Calculated properties

Compound & Method & Remark & Result \\
\hline
amorphous Ge34Sb12Te54 & r²SCAN with HSE06's shift & a learned potential made the glass; this method failed a lab check: Tauc gap, between like materials & theoretical Tauc bandgap Eg 0.404 eV \\
a-In12Ge40Se48 & DFT (r2SCAN) & a learned potential made the glass & εs 26.5 \\
a-Al0.61Mg0.39O0.56N0.497 & DFT (r2SCAN) & a learned potential made the glass & εs 11.3 \\
a-Ga7Ge10Sb53Se30 & r²SCAN+rVV10 & a learned potential made the glass & mass density 5.601 g/cm3; Young's modulus E 30.3 GPa; ⟨CN⟩ 3.05; average nearest-neighbor bond length 2.706 Å; E_form -0.0766 eV atom⁻¹ \\
amorphous Si oxynitride with 61% N & r²SCAN+rVV10 & a learned potential made the glass & mass density 2.824 g/cm3; Young's modulus E 185 GPa; cation coordination number (mean) 4.01; average nearest-neighbor bond length 1.707 Å; E_form -1.67 eV atom⁻¹ \\
a-Hf0.57Al0.43O1.276N0.339 & DFT (r2SCAN) & a learned potential made the glass & εs 17.4 \\
amorphous 33.3Nb2O5·66.7TeO2 & DFT (r2SCAN) & a learned potential made the glass & εs 25.6 \\
a-Si45C39N16 (density 2.355 g/cm³) & r²SCAN+rVV10 & a learned potential made the glass & Young's modulus E 190 GPa; average nearest-neighbor bond length 1.858 Å; E_form 0.0473 eV atom⁻¹; P -7.5 GPa \\
amorphous 50Y2O3·22Nb2O5·16La2O3·12Al2O3 & r²SCAN+rVV10 & a learned potential made the glass & mass density 5.164 g/cm3; Young's modulus E 94.3 GPa; cation coordination number (mean) 6.19; average nearest-neighbor bond length 2.235 Å; E_form -3.55 eV atom⁻¹ \\
a-Ge48S52 & r²SCAN with HSE06's shift & a learned potential made the glass & real part of the refractive index at 1550 nm 3.034 \\
amorphous 43.7SiO2·41.4HfO2·14.9La2O3 & r²SCAN+rVV10 & a learned potential made the glass & mass density 5.889 g/cm3; Young's modulus E 92.7 GPa; cation coordination number (mean) 5.61; average nearest-neighbor bond length 2.107 Å; E_form -3.46 eV atom⁻¹ \\
amorphous 53.8B2O3·46.2SiO2 & DFT (r2SCAN) & a learned potential made the glass & εs 3.44 \\
a-Si0.63Al0.25Ca0.12O0.952N0.535 & r²SCAN with HSE06's shift & a learned potential made the glass & theoretical Tauc bandgap Eg 5.30 eV; real part of the refractive index at 633 nm 1.747 \\
a-Si33C18N23H26 (density 2.713 g/cm³) & DFT (r2SCAN) & a learned potential made the glass & εs 8.54 \\
amorphous 81La2O3·19Al2O3 & r²SCAN+rVV10 & a learned potential made the glass & mass density 5.822 g/cm3; Young's modulus E 88.8 GPa; cation coordination number (mean) 6.09; average nearest-neighbor bond length 2.380 Å; E_form -3.60 eV atom⁻¹ \\
amorphous La69Si31 oxide & r²SCAN+rVV10 & a learned potential made the glass & mass density 5.398 g/cm3; Young's modulus E 81.1 GPa; cation coordination number (mean) 6.16; average nearest-neighbor bond length 2.335 Å; E_form -3.57 eV atom⁻¹ \\
a-Ge23Sb39Se38 & DFT (r2SCAN) & a learned potential made the glass & εs 28.6 \\
a-Hf0.94Si0.06O1.172N0.552 & r²SCAN+rVV10 & a learned potential made the glass & mass density 9.244 g/cm3; Young's modulus E 139 GPa; cation coordination number (mean) 5.83; average nearest-neighbor bond length 2.104 Å; E_form -2.98 eV atom⁻¹ \\
amorphous 14ZnO·6HfO2·5SiO2·75TeO2 & r²SCAN with HSE06's shift & a learned potential made the glass & theoretical Tauc bandgap Eg 3.83 eV; real part of the refractive index at 633 nm 2.101 \\
a-Ge21Sb6Se73 & r²SCAN+rVV10 & a learned potential made the glass & mass density 4.324 g/cm3; Young's modulus E 14.3 GPa; ⟨CN⟩ 2.49; average nearest-neighbor bond length 2.416 Å; E_form -0.139 eV atom⁻¹ \\
amorphous 38.5In2O3·37ZnO·9.6Ga2O3·14.8WO3 & r²SCAN with HSE06's shift & a learned potential made the glass & theoretical Tauc bandgap Eg 2.84 eV; real part of the refractive index at 633 nm 2.086 \\
amorphous Hf35Al34Ta31 oxide & DFT (r2SCAN) & a learned potential made the glass & εs 15.2 \\
amorphous 54HfO2·46ZrO2 & DFT (r2SCAN) & a learned potential made the glass & εs 20.3 \\
a-Ge25Sb7Se68 & r²SCAN with HSE06's shift & a learned potential made the glass; this method failed a lab check: Tauc gap, between like materials & theoretical Tauc bandgap Eg 1.66 eV \\